DFT results

r2SCAN ΔSCF on r2SCAN+rVV10 geometries predicts that a surface Mo atom (bonded to 10 Mo, and to Cl of the adsorbate; level with the adsorbate-free surface's top heavy atom; one of 2 alike) beside reacted MoO2Cl2 (split into ClMo (on Mo), 2 × O (on Mo) and Cl (on Mo)) on clean Mo(110) surface (coverage 0.89 per nm²) (remark: its lab check passed, but had no case like this; other products may be lower) has a Mo 3d5/2 core-electron binding energy (CEBE) from EF on a scale anchored to one measured line of 227.65 eV, a XPS chemical shift of Mo 3d5/2 from the substrate component of -0.24 eV, an initial-state component of the Mo 3d5/2 binding energy shift with respect to the substrate line of -0.09 eV and a final-state contribution to the Mo 3d5/2 core-level shift relative to the substrate peak of -0.15 eV.